According to transition-state theory on ωB97M-V//r²SCAN+rVV10, the reaction Hf(NMe2)4 → HfC8H24N4(H)* (in which the surface's O-H bond parts, with what it took from the surface in brackets; Hf(NMe2)4 = tetrakis(dimethylamido)hafnium) at a full inhibitor layer of butyl(dimethylamino)dimethylsilane (bound by SiMe2(nBu)(NMe2) + H* → SiC6H15* + C2H7N; 2.5 per nm²), less one molecule per cell, on amorphous HfO2 with 6.7 OH per nm² (1.19 nm² cell, gas at 10 Pa) (remark: not checked against measurements; one patch of a glass that a learned potential made; with estimated vibrations) has a decadic logarithm of the rate coefficient in s⁻¹ for reaction out of the adsorbed state at 250 °C of 11.2.
According to transition-state theory on ωB97M-V//r²SCAN+rVV10, the reaction O-[C10H23Si]* + HfCl4 → O-HfCl3* + [C10H23Si]Cl at a full inhibitor layer of (dimethylamino)dimethyl(octyl)silane (bound by SiMe2(nOct)(NMe2) + H* → SiC10H23* + C2H7N; 2.8 per nm²), less one molecule per cell, on a-SiO2 slab with 4.1 surface OH per nm² (1.45 nm² cell, gas at 10 Pa) (remark: not checked against measurements; an unconfirmed saddle; one patch of a glass that a learned potential made; the reference layer relaxed to a lower form; the slab has a lower form; with estimated vibrations) has a decadic logarithm of the rate coefficient in s⁻¹ for reaction out of the adsorbed state at 250 °C of -6.5.
According to transition-state theory on rev-vdW-DF2//r²SCAN+rVV10, the reaction Hf(NMe2)4 → Hf(NMe2)3* + NMe2* (Hf(NMe2)4 = tetrakis(dimethylamido)hafnium) at a full inhibitor layer of octylphosphonic acid (bound by OctPO3H2 → PC8H18O3* + ½ H2; 5.4 per nm²), less one molecule per cell, on bare W(110) (1.48 nm² cell, gas at 10 Pa) (remark: not checked against measurements; a surface atom is drawn up, over an unknown barrier; from a constrained structure, not a true saddle; the inhibitors move aside, over an unknown barrier; the reference layer relaxed to a lower form; with estimated vibrations) has a decadic logarithm of the rate coefficient in s⁻¹ for reaction out of the adsorbed state at 250 °C of -91.1.